First-principles data

Q: What does dielectric-dependent r²SCAN hybrid on r²SCAN geometries give for the C vacancy at the Si core of the basal 90° Shockley partial in SiC (P63mc) (4H polytype, Burgers vector 1/3⟨1-100⟩, line along ⟨11-20⟩, glide plane (0001), core structure: glide set, with the single-period reconstruction, one defect per 12.3 Å of line) (remark: the same calculation in r2SCAN missed its lab check in Si; may include the metastable core's own relaxation)?
A: The binding energy to the dislocation (positive if they attract, Fermi level at mid-gap, charge 0 at the core and +2 in the bulk) is 2.77 eV.

Q: What does HSE06 on r²SCAN geometries give for N on As's site at the Ga core of the Lomer edge dislocation in GaAs (F-43m) (Burgers vector 1/2⟨110⟩, line along ⟨110⟩, glide plane (001), core structure: 5/7 ring, one defect per 16.0 Å of line) (remark: the same calculation in r2SCAN missed its lab check in Si; the crystal between the cell's cores is strongly sheared)?
A: The binding energy to the dislocation (positive if they attract, charge 0) is 1.16 eV.

Q: What does DFT-r2SCAN give for Sn on Si's site at the Frank partial of vacancy type in Si (Fd-3m) (Burgers vector 1/3⟨111⟩, line along ⟨110⟩, fault plane (111), core structure: 5/7 ring, with every atom fourfold, one defect per 15.4 Å of line) (remark: this method missed its lab check)?
A: The binding energy to the dislocation (positive if they attract, charge 0) is 0.69 eV.